Simulation summary

We ran r²SCAN on Nb4Rh17Te4 (Cm) and found that its magnetization M is 0.00 μB per atom.
We ran r²SCAN on Mn8Pt7Si (I4/mmm) and found that its magnetization M is 0.00 μB per atom.
When Cs2HgSnSe4 (P42/mcm) is calculated with r²SCAN+rVV10, the magnetization M is 0.00 μB per atom.
We ran r²SCAN on Co2NbGe (Fm-3m) and found that its magnetization M is 0.74 μB per atom.
When Ta49As6Se17 (Pmm2) is calculated with r²SCAN+rVV10, the magnetization M is 0.00 μB per atom.
We ran r²SCAN+rVV10 on cubic inverse perovskite Sr3SiO and found that its magnetization M is 0.00 μB per atom.
We ran r²SCAN+rVV10 on Al3SbP2 (P-421m) and found that its magnetization M is 0.00 μB per atom.
We ran r²SCAN+rVV10 on germanium disulphide (P3221) and found that its magnetization M is 0.00 μB per atom.
We ran r²SCAN+rVV10 on SrCuP (P63/mmc) and found that its magnetization M is 0.00 μB per atom.
We ran r²SCAN on V2W4B2C5 (P-6m2) and found that its magnetization M is 0.00 μB per atom.
When Ta4MnSi2P (I4/mcm) is calculated with r²SCAN, the magnetization M is 0.00 μB per atom.
When LiB2N2 (Cm) is calculated with r²SCAN+rVV10, the magnetization M is 0.00 μB per atom.
When PmCrO3 (Pnma) is calculated with r²SCAN (remark: 4f moments left out), the magnetization M is 0.00 μB per atom.
We ran r²SCAN on Mn2Fe7Si3 (P21/m) and found that its magnetization M is 1.89 μB per atom.
When Sc2WC2 (C2/c) is calculated with r²SCAN, the magnetization M is 0.00 μB per atom.
When YBi2CuO4Cl2 (I-4m2) is calculated with HSE, the magnetization M is 0.00 μB per atom.
When WFe3B4 (Pm) is calculated with r²SCAN, the magnetization M is 0.86 μB per atom.
We ran vdW-DF3-opt2 on LuSbBr3 (P-3) and found that its magnetization M is 0.00 μB per atom.
We ran r²SCAN+rVV10 on Sc2TeS2 (Immm) and found that its magnetization M is 0.00 μB per atom.
When Rh2InPb3 (Fmm2) is calculated with r²SCAN, the magnetization M is 0.00 μB per atom.
We ran r²SCAN on Rh4PdCu4Zn7Ge2 (P4/mmm) and found that its magnetization M is 0.00 μB per atom.
When BaIrO2 (Cmcm) is calculated with r²SCAN (remark: the magnetic order is undecided), the magnetization M is 0.09 μB per atom.
We ran r²SCAN on Nb5WSb2 (P42/nnm) and found that its magnetization M is 0.00 μB per atom.
We ran r²SCAN on MgSc2SiO6 (P21/c) and found that its magnetization M is 0.00 μB per atom.